| crystal | space group | method | density of states N(E) averaged over approximately EF ± 0.4 eV [states/eV per atom] |
|---|---|---|---|
| Ca2IrAgC (calcium iridium silver carbide) | P4/mmm | OFR2 | 0.356 |